Q: What does transition-state theory on rev-vdW-DF2//r²SCAN+rVV10 give for the reaction Ru(dmbd)(CO)3 → Ru(dmbd)(CO)2* + CO* (Ru(dmbd)(CO)3 = tricarbonyl(2,3-dimethylbutadiene)ruthenium) on clean Mo(110) surface (1.12 nm² cell, gas at 10 Pa) (remark: this method missed its lab check on sticking probabilities; a lower path may exist; the product can fall back, so it assumes a further step that takes 1 s)?
A: The log10(net TOF / s⁻¹) at 150 °C, without competing reactions is 0.5, the log10(net TOF / s⁻¹) at 250 °C, without competing reactions is 0.4, the log10(net TOF / s⁻¹) at 350 °C, without competing reactions is 0.4 and the log10(net TOF / s⁻¹) at 450 °C, without competing reactions is 0.4.